Formula & Space group & Method & Calculated energy band gap [eV] \\
\hline
In$_6$NP$_4$As & R3 & HSE06 & 0.45 \\